Pt2Si3 (Pnma) was studied in r2SCAN, where its elastic shear modulus equals 81.7 GPa, its elastic modulus (E) equals 210 GPa, its Poisson's coefficient ν equals 0.29, its theoretical density equals 9.83 g cm⁻³, its B equals 159 GPa and its universal anisotropy equals 0.73.